DFT results

Task: estimate the r2SCAN shifted to the HSE06 gap result for Ba2BiIrO6 (space group P-1).
Answer: refractive index at 589 nm for light polarized at 44° to b 2.15, n(589 nm) at 24° from c 2.10 and real part of the refractive index at 589 nm with the electric field 56° off the a axis 2.84

Q: What does r2SCAN shifted to the HSE06 gap give for RaCe2CoS5 (space group I4/mcm, #140)?
A: The refractive index at 589 nm (E ⊥ c) is 2.59 and the refractive index n_c at 589 nm is 2.74.

Task: estimate the r2SCAN+rVV10 shifted to the HSE06 gap result for C4H18Cl3GdN6O8 (space group C2/c, #15).
Answer: n_b(589 nm) 1.57, n(589 nm) at 4° from c 1.64 and refractive index nearly perpendicular to (100) at a wavelength of 589 nm 1.68

Q: What does r2SCAN shifted to the HSE06 gap give for RbLaPtO3 (space group C2/m, #12)?
A: The n(589 nm) at 4° from c is 2.12, the refractive index nearly perpendicular to (100) at a wavelength of 589 nm is 2.25 and the n_b(589 nm) is 2.35.

Task: estimate the r2SCAN+U shifted to the HSE06 gap result for InGeMoO6 (space group P4_2nm, #102).
Answer: refractive index at 589 nm (E ⊥ c) 2.44 and refractive index n_c at 589 nm 2.50

Task: estimate the r2SCAN shifted to the HSE06 gap + SOC result for Bi4GeS7 (space group P-3m1, #164).
Answer: refractive index at 589 nm (E ⊥ c) 4.81 and refractive index n_c at 589 nm 4.33

Task: estimate the r2SCAN+rVV10 shifted to the HSE06 gap result for C8H5BrCl3N3 (space group P21/m).
Answer: n_b(589 nm) 1.66, real part of the refractive index at 589 nm with the electric field 37° off the a axis 1.95 and n(589 nm) at 39° from c 2.09

Q: What does r2SCAN shifted to the HSE06 gap + SOC give for Sr2CaBi2 (space group P-3m1)?
A: The refractive index at 589 nm (E ⊥ c) is 3.74 and the refractive index n_c at 589 nm is 3.79.

Task: estimate the r2SCAN shifted to the HSE06 gap result for Ag5SbSe4 (space group Cmc2_1, #36).
Answer: refractive index along the a axis at 589 nm 3.65, n_b(589 nm) 3.56 and refractive index n_c at 589 nm 3.51

Q: What does r2SCAN shifted to the HSE06 gap give for InGaSiF6 (space group P3m1, #156)?
A: The refractive index at 589 nm (E ⊥ c) is 1.75 and the refractive index n_c at 589 nm is 1.73.

Q: What does r2SCAN shifted to the HSE06 gap give for Sc2Zr8O19 (space group P-4m2, #115)?
A: The refractive index at 589 nm (E ⊥ c) is 2.22 and the refractive index n_c at 589 nm is 2.15.

Task: estimate the r2SCAN+rVV10 shifted to the HSE06 gap result for C14H16CuN2O6 (space group P21/c).
Answer: n_b(589 nm) 1.61, real part of the refractive index at 589 nm with the electric field 25° off the a axis 1.70 and n(589 nm) at 62° from c 1.76